Ag (silver), film, in (0001) orientation,, approximately 14 Å thick, with Cu on the outermost Ag sites / PBE / work function: 4.30 eV
Se2Te2TiZr, I-on-Se substitution (next to 2 Ti and 1 Zr) in a sheet, 12.5% I doping / LDA / work function: 5.16 eV
ZrN (zirconium nitride) (space group P63/mmc), (10-10) facet, 11.0 Å thick / PBEsol / work function: 3.43 eV [experimental value: ZrN (Fm-3m): work function = 3.9 eV]
Fe2Ni3, (100) film, about 7 Å thick ({211} on the underlying cubic axes), with Mn for the outermost Fe / PBEsol / work function: 4.28 eV
NbC (niobium carbide) (space group F-43m), (110) facet, 10.2 Å thick / PBEsol / work function: 3.93 eV [experimental value: NbC (Fm-3m): work function = 3.8 eV]
NaCl-type scandium phosphide, (110) facet, 7.4 Å thick / LDA / work function: 4.41 eV
TaWO4 (space group Cmmm), (100) surface, 10.5 Å film / PBE / work function: 4.01 eV
intermetallic Ti2Pd3 (space group Cmcm), (001) facet, 4.6 Å thick / rev-vdW-DF2 / work function: 4.37 eV
zirconium platinum silicide ZrPtSi2 (space group Pmn21), (010) facet, 11.5 Å thick / PBE / work function: 3.72 eV
FeB-type titanium monosilicide (space group Pnma), (100) facet, 6.5 Å thick / PBE / work function: 2.98 eV
YNi, (001) film, about 11 Å thick / r2SCAN / work function: 3.10 eV
Mn2Al5 (space group P4/mbm), (100) surface, 8.8 Å film / PBEsol / work function: 4.16 eV